{"compound": "PdSiBr7", "space_group": "P-1, #2", "method": "r²SCAN", "E_f [eV atom⁻¹]": -0.65}